Simulation summary

| Formula | Space group | Theory | Remark | Energy of mixing from Cd2Nb2O7 and Cd2Ta2O7 in the C2/m structure [meV/atom] |
|---|---|---|---|---|
| monoclinic Cd2TaNbO7 | Cm | optB88-vdW | doubtful: it includes the strain energy of another functional's geometry | -0.758 |